## tetragonal YSc$_2$InN$_4$ in I4/mmm, #139, +2.25% shear, axes [110] and [001]
r2SCAN meta-GGA results
lowest ω$_{opt}$(Γ) (< 0 if imaginary): 140.5 cm^-1

## high quartz (silicon dioxide), uniaxial strain ∥ [0001]: +1%, transverse dimensions constant
CHGNet 0.3.0 (machine-learned potential) results
lowest ω$_{opt}$(Γ) (< 0 if imaginary): 42.21 cm^-1

## monoclinic In$_3$Al$_3$P$_4$As$_2$ in Cm, #8
PET-OMat-S+D3(BJ) (machine-learned potential) results
lowest ω$_{opt}$(Γ) (< 0 if imaginary): 50.51 cm^-1

## trigonal CaGeCO in P3m1, #156
DFT (PBEsol) results
lowest ω$_{opt}$(Γ) (< 0 if imaginary): -189.3 cm^-1

## tetragonal Ga$_2$AlP$_3$ in I-4m2, #119, +0.75% equibiaxial strain in (001)
MACE-MPA-0 (machine-learned potential) results
lowest ω$_{opt}$(Γ) (< 0 if imaginary): 91.78 cm^-1

## rhombohedral CdSnN$_2$ (cadmium tin nitride) in R3m, #160, with the lattice vectors of ZnSnN$_2$
MACE-MPA-0 (machine-learned potential) results
lowest ω$_{opt}$(Γ) (< 0 if imaginary): 22.41 cm^-1

## hexagonal GaNbC$_2$ in P6$_3$mc, #186
DFT (PBE) results
lowest ω$_{opt}$(Γ) (< 0 if imaginary): 72.62 cm^-1

## tetragonal RbPbI$_2$Br in P4/mmm, #123, at p = 2 GPa
PET-OMAD-S (machine-learned potential) results
lowest ω$_{opt}$(Γ) (< 0 if imaginary): -33.91 cm^-1

## ZrO2 in P42/nmc
DFT (PBE) results
lowest ω$_{opt}$(Γ) (< 0 if imaginary): 73.17 cm^-1
⟨ε$_∞$⟩: 5.486
n$_∞$ (orientational average): 2.342
birefringence Δn (n$_e$ − n$_o$): -0.158
measured: electronic permittivity = 4.9 (tetragonal, orientation average); ZrO2 (baddeleyite, P21/c): size of the birefringence = 0.07 (greatest minus least index); ZrO2 (tetragonal, P42/nmc): refractive index = 2.05 (film, visible region, approximate)

## trigonal CaMn$_2$Sb$_2$ in P-3m1, #164
r2SCAN meta-GGA results
lowest ω$_{opt}$(Γ) (< 0 if imaginary): 64.53 cm^-1

## ScBN2 in P3m1
PET-OMAD-S (machine-learned potential) results
lowest ω$_{opt}$(Γ) (< 0 if imaginary): 81.54 cm^-1

## Ti3Al in P63/mmc, +1.2% shear strain between [0001] and [1-100]
MEAM (force field) results
lowest ω$_{opt}$(Γ) (< 0 if imaginary): 129.9 cm^-1

## rhombohedral GeSb$_2$S$_4$ in R3m, #160
DFT-LDA results
lowest ω$_{opt}$(Γ) (< 0 if imaginary): 53.94 cm^-1

## rhombohedral InB$_3$Sb$_4$ in R3m, #160
DFT (PBE) results
lowest ω$_{opt}$(Γ) (< 0 if imaginary): 12.85 cm^-1

## monoclinic ZrSnSe$_4$ in P2/m, #10
PBE+D3(BJ) results
lowest ω$_{opt}$(Γ) (< 0 if imaginary): 33.67 cm^-1

## monoclinic SnSi$_3$O$_8$ in C2, #5
rigid-ion Morse (force field) results
lowest ω$_{opt}$(Γ) (< 0 if imaginary): 87.47 cm^-1